Computed values

Ge(100) slab with O surface coverage of 9.4 atoms per square nanometre, built from the bare p(2×2) surface with buckled dimers, 1.28 nm² cell by r2SCAN+rVV10 (remark: a rebuilt layer, which a real surface needn't reach; from a provisional projection) → mean O-Ge ICOHP (added O bonded to 2 Ge, with at least one of those over 0.6 Å above it) -7.04 eV, mean O-Ge bond order ICOBI (added O bonded to 2 Ge, with at least one of those over 0.6 Å above it) 0.83